Task: estimate the DFT (PBEsol) result for the (11-20) surface of RhCo3Ni2 (space group P3m1) (5.1 Å film).
Answer: net magnetization 1.31 μ_B/atom